First-principles data

With GGA-PBEsol, we obtain for Cu7Ru3 (Cm) a formation energy of 0.19 eV per atom. Calculations on Zn2BaAs2 (P-3m1) ((0001) plane strained biaxially by +1%) with r²SCAN-L yield a median energy of the optical transitions of 3.254 eV, an energy relative to the unstrained cell of 0.904 meV/atom and a mean in-plane stress, positive in tension of 1.016 GPa. Calculations on Ni7Fe5 (Cmmm) with GGA-PBEsol yield a volume of 10.7 Å³ per atom. With MACE-MPA-0 (machine-learned potential), we obtain for RhAgNiAl5 (P3m1) a lowest optical phonon at the zone centre (negative if imaginary) of 56.63 cm⁻¹. Calculations on C4H12Br4FeAs (F-43m) (shear strain of +1.5% between the [001] and [110] directions) with HSE06+D3 yield a computed band gap of 3.21 eV. With MS0, we obtain for Mg3SiS2F6 (P-3m1) (remark: doubtful: it includes the strain energy of another functional's geometry) a formation energy of -2.49 eV per atom. Calculations on CsNiO2 (Cmcm) (spins alternating (001) planes) with r²SCAN yield a density of states within about 0.4 eV of the Fermi level of 0.584 states/eV per atom, a largest spin moment on one atom of 0.000 μB and an energy relative to the ferromagnetic start of 166.7 meV per Ni atom. With SevenNet-l3i5 (machine-learned potential), we obtain for Ga2Al4FeSc2 (I4/mmm) a lowest optical phonon at the zone centre (negative if imaginary) of 65.58 cm⁻¹.